DFT-LDA gives Ruddlesden-Popper Ca3Zr2O7 ((001) film at -2% biaxial strain, space group Cmc21, the ideal Ruddlesden-Popper cell's axes a ≤ b, single domain at 0 K and fixed strain) (remark: not checked against measurements) a permittivity between fields of ±1 MV/cm (normal to the film) of 32.0, a polarization induced by 1 MV/cm (normal to the film) of 2.74 μC/cm² and an energy density stored at 1 MV/cm (normal to the film) of 1.36 J/cm³.
HSE06//r2SCAN+rVV10 gives reconstructed hydroxylated hexagonal La2O3(0001) with OH groups after adsorption of 3.3 HCl/nm² (1.20 nm² surface cell) (remark: a rebuilt layer, which a real surface needn't reach) a highest occupied level of the slab's upper half (relative to vacuum) of -7.62 eV and a lowest unoccupied level of the slab's upper half (relative to vacuum) of -2.23 eV.